According to r2SCAN+rVV10, the reaction F(g) → F(surface) on Al(100) surface carrying 18.9 adsorbed fluorine atoms per nm², with no termination before adsorption (1.27 nm² cell) (remark: this method missed its lab check; a rebuilt layer, which a real surface needn't reach) has a mean ΔE_rxn from zero up to this coverage of -5.77 eV.